DFT results

Compound & System & Theory & Remark & 0 K thermochemical limit for the reaction [eV] \\
\hline
gas-phase ion-pair formation e⁻ + GaMe3(OMe2) → GaMe3⁻ + Me2O⁺ + e⁻ & - & r²SCAN-D4//ωB97X-D3(BJ) & not checked against measurements & 10.04 \\
dissociative ionization of gas-phase CFCl2I by electron impact to give CCl2I⁺ + F + 2e⁻ & - & B2GP-PLYP-D3(BJ)//ωB97X-D3(BJ) & this method's mean absolute error is over its lab check's limit & 12.04 \\
gas-phase ion-pair formation e⁻ + Rh(MeCp)(C2H4)2 → Rh(C2H4)2⁺ + MeCp⁻ + e⁻ & - & ωB97M-V//ωB97X-D3(BJ) & not checked against measurements; a ground state's spin is unsure & 8.67 \\
the gas-phase dissociative ionization e⁻ + SiHF2Br → SiF2Br + H⁺ + 2 e⁻ & - & ωB97M-V//ωB97X-D3(BJ) & not checked against measurements & 17.53 \\
gas-phase dissociative ionization e⁻ + TeMe(SiH3) → TeMe + SiH3⁺ + 2 e⁻ & - & CCSD(T)//ωB97X-D3(BJ) & not checked against measurements & 10.65 \\
the gas-phase dissociative ionization e⁻ + AlCl2(Me-amd) → AlCl2⁺ + Me-amd + 2 e⁻ & Me-amd: N,N'-dimethylacetamidinato & PBE0-D3(BJ)//ωB97X-D3(BJ) & not checked against measurements & 13.09 \\
gas-phase electron-impact dissociative ionization Au(N2) + e⁻ → Au⁺ + N2 + 2e⁻ & - & r²SCAN-D4//ωB97X-D3(BJ) & not checked against measurements & 9.64 \\
fragmentation of an isolated TeH(CF3) molecule into TeH⁻ and CF3 upon electron attachment & - & CCSD(T)//ωB97X-D3(BJ) & not checked against measurements & 0.15 \\
gas-phase dissociative electron attachment e⁻ + SnCl(NMe2) → SnCl⁻ + NMe2 & - & PBE0-D3(BJ)//ωB97X-D3(BJ) & not checked against measurements & 1.29 \\
gas-phase DEA reaction WHCl3 + e⁻ → WHCl2⁻ + Cl & - & r²SCAN-D4//ωB97X-D3(BJ) & not checked against measurements & 2.69 \\
gas-phase EI fragmentation pathway ZnClI + e⁻ → ZnCl + I⁺ + 2e⁻ & - & PBE0-D3(BJ)//ωB97X-D3(BJ) & not checked against measurements & 13.60 \\
dissociative ionization of gaseous Mo(C2H4)(CO)5 to Mo(C2H4)(CO)4⁺ + CO + 2e⁻ by electron impact & - & ωB97M-V//ωB97X-D3(BJ) & not checked against measurements; far from the other functionals & 8.81 \\